| Formula | Space group | Theory | Result |
|---|---|---|---|
| hexagonal iron germanide | - | DFT (r2SCAN) | density 7.27 g/cm^3; decomposition energy (negative if stable) 58 meV atom⁻¹; crystal binding energy relative to isolated atoms 4.26 eV per atom; total density of states (TDOS) at E_F 0.64 per eV per atom |
| trigonal LiC6I | No. 143 | DFT (r2SCAN) | density 2.94 g/cm^3; decomposition energy (negative if stable) 24 meV atom⁻¹; crystal binding energy relative to isolated atoms 6.39 eV per atom; total density of states (TDOS) at E_F 0.00 per eV per atom |
| trigonal Lu3SbF12 | No. 156 | DFT (r2SCAN) | density 6.41 g/cm^3; decomposition energy (negative if stable) 94 meV atom⁻¹; crystal binding energy relative to isolated atoms 5.45 eV per atom |
| NbMn6P4 | P-6m2 | DFT-LDA | density 7.39 g/cm^3; total density of states (TDOS) at E_F 1.03 per eV per atom |